crystal & symmetry & method & remark & E$_f$ [eV atom⁻¹] & experiment \\
\hline
orthorhombic ZrNbO$_4$ & Pmc2$_1$, No. 26 & DFT-PBE & - & -2.91 & - \\
beta-Sn3N4 & P63/m & PBE+D3(BJ) & doubtful: it includes the strain energy of another functional's geometry & 0.23 & - \\
orthorhombic WMoO$_6$ & Imma, No. 74 & optB88-vdW & doubtful: it includes the strain energy of another functional's geometry & -2.34 & - \\
orthorhombic VPd$_3$ & Fmmm, No. 69 & DFT-PBE & - & -0.26 & - \\
rock-salt ZrN & Fm$\bar{3}$m, No. 225 & TPSS & - & -1.86 & formation enthalpy = -87 kcal/mol, or -1.89 eV/atom (298 K) \\
trigonal Ga$_3$Al$_2$InN$_6$ & P31m, No. 157 & rev-vdW-DF2 & - & -0.84 & - \\
orthorhombic Sc$_2$GaAlN$_4$ & Imm2, No. 44 & DFT-PBEsol & - & -1.33 & - \\
LaWSb3 & Pbcm & DFT (LDA) & doubtful: it includes the strain energy of another functional's geometry & -0.37 & - \\
Ca2PbTiO6 & I4/m & DFT-PBEsol & - & -2.48 & - \\
NbV3O8 & P2/m & DFT-PBE & - & -2.45 & - \\
Ti2RuCu & P4/mmm & DFT-PBEsol & - & -0.39 & - \\
BeCd2Se2Te & P3m1 & DFT-PBEsol & - & -0.50 & - \\